Compound, Space group, Case, Theory, Remark, ω_max(Γ) [cm^-1]
CaB₂Te₄, I4/m, -, PET-OMAD-S (machine-learned potential), without LO-TO splitting, 622
Zr₃CuP, Cmcm, -, r2SCAN, without LO-TO splitting, 419
Bi₂SbAsS₆Se₂, P1, -, PET-MAD-S 1.6 (machine-learned potential), without LO-TO splitting, 419
MgHg₂Te₃, P3̄m1, -, PBEsol, without LO-TO splitting, 189
PbWF₆, I4/m, -, PBEsol, without LO-TO splitting, 579
Li₂HCl, R3̄m, "+3% biaxial strain in the (0001) plane, other dimensions held", WC, without LO-TO splitting, 721
CaTiP₂O₈, C2/m, -, MACE-MPA-0 (machine-learned potential), without LO-TO splitting, 1150
Mo₅Ni, C2/m, -, PBEsol, without LO-TO splitting, 251
Ba₂ZrBiO₆, P2₁/c, -, SevenNet-l3i5 (machine-learned potential), doubtful; without LO-TO splitting, 670
Mo₄NiGaS₈, F4̄3m, -, MACE-MPA-0 (machine-learned potential), without LO-TO splitting, 465
MnPd2PtNi4, P4/mmm, -, MACE-MPA-0 (machine-learned potential), without LO-TO splitting, 222
KNaMnCl₆, P312, -, PBEsol, without LO-TO splitting, 339
BaSrCuO2F2, Cmcm, -, PBEsol, without LO-TO splitting, 411
TiRhCoZn, F4̄3m, -, SevenNet-0 (machine-learned potential), without LO-TO splitting, 183
GaGeBi₂, Fm3̄m, -, HSE06, without LO-TO splitting, 101
Ag₂ZnS₂, P2₁/c, -, PET-OMAD-S (machine-learned potential), without LO-TO splitting, 398